HSE06 gives a neutral missing N atom (site 6 of 6) in AlIn2N6Sc3 (Pm, no. 6) (48-atom cell) a calculated widest gap near the Fermi level of 0.967 eV and a calculated gap between filled and empty levels of 0.000 eV.

r2SCAN+rVV10 predicts that Re substituting for Mn in Mn2Al (I4/mmm) (1 in 18) has a substitution energy of -0.09 eV.

optPBE-vdW gives Co on the Ti site in rock-salt titanium carbide (Fm-3m, no. 225) (1 in 16) (remark: doubtful: it includes the strain energy of another functional's geometry) a substitution energy of 4.13 eV.

r²SCAN gives a (110) thin film of PdPtSc2 (about 9 Å thick) (remark: doubtful) a density of states within about 0.2 eV of the Fermi level of 0.562 states/eV per atom.

r2SCAN+SOC predicts that N on the C site (site 1 of 3) in C5OZr6 (C2/m, no. 12) (1 in 20) (remark: doubtful: it includes the strain energy of another functional's geometry) has a substitution energy of -1.84 eV.

PBEsol predicts that SZO (SrZrO3) (Imma, no. 74) has a lattice constant a of 5.801 Å, a lattice constant b of 8.145 Å, a lattice constant c of 5.821 Å, a density of 5.477 g/cm³, a mean distance to the nearest neighbour of 2.170 Å and a mean distance from Sr to its 5 nearest neighbours of 2.580 Å. Experiment gives SrZrO3 (perovskite, Pnma) a density of 5.458 g/cm³ (from unit-cell volume).

PBEsol+D3(BJ) gives neutral H at an interstitial site in MgO7Zn6 (Cm, no. 8) (28-atom cell, from the pure elements) (remark: doubtful: it includes the strain energy of another functional's geometry) a formation energy of 1.17 eV.

vdW-DF-C09 predicts that Ag3Cu (P4/nmm) has a density of states within about 0.2 eV of the Fermi level of 0.277 states/eV per atom.